formula & symmetry & case & functional & remark & result & experiment \\
\hline
AgO & P4/mmm & - & DFT (PBE) & - & maximum atomic magnetic moment μ$_{max}$ 0.27 μ_B; volume magnetization μ$_{0M}$ 0.17 T; abs((N_↑ − N_↓)/(N_↑ + N_↓)) at E$_F$ 47 %; lowest energy among non-FM spin configurations, referenced to FM 17 meV per magnetic atom & - \\
pyrolusite (MnO$_2$) & - & - & r2SCAN+U+rVV10 & - & theoretical density 5.25 g/cc & density = 5.06 g/cm³ (pyrolusite, single crystal) \\
Na$_2$Rh$_3$As & R-3m & - & r2SCAN+rVV10 & - & theoretical density 7.30 g/cc; energy above the convex hull of competing phases 188 meV atom⁻¹; cohesive energy 3.94 eV per atom; electronic density of states at the Fermi level N(E$_F$) 0.59 per eV per atom & - \\
CaLu2HfO6 & P21 & - & HSE06 hybrid DFT & - & computed E$_g$ (direct) 6.56 eV & - \\
BaAlGeH & Cc & - & HSE06 hybrid DFT & - & ΔH$_f$ -0.53 eV per atom & - \\
Ca$_5$Sb$_2$Te$_3$Cl$_{10}$ & P-3m1 & - & HSE06 hybrid DFT & - & computed E$_g$ (direct) 1.15 eV & - \\
PrScO$_3$ & Cmcm & - & r2SCAN meta-GGA & 4f moments left out & net magnetic moment μ 0.00 μ_B/atom & - \\
SmAu4In2 & I4/mmm & - & r2SCAN meta-GGA & - & theoretical density 13.50 g/cc; energy above the convex hull of competing phases 48 meV atom⁻¹; electronic density of states at the Fermi level N(E$_F$) 0.28 per eV per atom & - \\
tetragonal Cu2ZnGeS4 (CZGeS) & P-42c & - & r2SCAN meta-GGA & - & theoretical density 4.41 g/cc; energy above the convex hull of competing phases 14 meV atom⁻¹; cohesive energy 3.67 eV per atom & Cu2ZnGeS4 (orthorhombic, Pmn21): density = 4.35 g/cm³ \\
BaPb$_2$F$_6$ & P-62m & - & HSEsol & - & computed E$_g$ (direct) 4.61 eV; computed E$_{gap}$ with SO coupling 3.98 eV; theoretical density 7.72 g/cc; energy above the convex hull of competing phases 41 meV atom⁻¹ & - \\
ordered Cs$_{0.25}$K$_{0.75}$F & C2/m & - & HSE06 hybrid DFT & - & ΔH$_f$ -2.75 eV per atom & - \\
LaCuOS & P4/nmm & gap: HSE06, wavelength: 589, thickness: 500 & r2SCAN with independent particles and HSE06's gap, at 589 nm & - & real part of the refractive index at 589 nm (provided the direct gap exceeds the photon energy) 2.60; birefringence at 589 nm (if below the direct band gap) 0.142 & - \\
AgHSe & Ama2 & - & r2SCAN meta-GGA & - & ΔH$_f$ -0.06 eV per atom & - \\
ordered WI$_{1.5}$Cl$_{1.5}$ & P-62m & - & r2SCAN+U+rVV10 & - & ΔH$_f$ -0.61 eV per atom & - \\
AuScO$_2$ & R-3m & - & r2SCANh & - & computed E$_g$ (direct) 2.90 eV; theoretical density 8.28 g/cc; energy above the convex hull of competing phases 10 meV atom⁻¹ & - \\
NaNi$_2$TeO$_6$ & C2 & element: Ni & a learned potential, harmonic, on a structure that the potential relaxed and DFT didn't & - & lowest zone-center optical phonon frequency (MLIP, imaginary shown as negative) 118 cm-1; ML-potential frequency of the top Gamma-point phonon excluding the LO shift 689 cm-1; lowest phonon frequency at cell-doubling wavevectors from a machine-learning potential (negative if imaginary) 30 cm-1; MLIP minimum phonon frequency ω$_{min}$ (negative if imaginary, otherwise 0) 0 cm-1; highest phonon frequency from a machine-learned interatomic potential 704 cm-1; average phonon frequency from a machine-learning interatomic potential 385 cm-1 & - \\